First-principles data

Compound & Space group & Functional & Remark & Mixing enthalpy with respect to R3m CoTeBr and R3m RhTeBr [meV atom⁻¹] \\
\hline
CoRh$_{3}$Te$_{4}$Br$_{4}$ & R3m & HISS & doubtful: it includes the strain energy of another functional's geometry & 2.026 \\
CoRhTe$_{2}$Br$_{2}$ & Pm & HISS & doubtful: it includes the strain energy of another functional's geometry & 3.485 \\
Co$_{3}$RhTe$_{4}$Br$_{4}$ & R3m & HISS & doubtful: it includes the strain energy of another functional's geometry & 3.426 \\